DFT results

## β-silicon nitride, ε = -3% along [1-100], all other strain components zero
PBE0@PBE results
calculated Eg: 6.27 eV
lab value: unstrained Si3N4 (amorphous): band gap = 5.0 eV (approximate value)

## cubic MgAg₂In (space group #225), same cell size and shape as LiAg₂In
CHGNet 0.3.0 (machine-learned potential) results
lowest q = 0 optical phonon frequency ν_opt (minus sign if imaginary): 83.32 1/cm

## orthorhombic Rb₂Mn₂Sb₂O₇ (space group #44)
r²SCAN results
maximum site-projected spin moment: 3.740 μB

## hexagonal Ni₂AsBr (space group #187)
HSE results
calculated Eg: 0.00 eV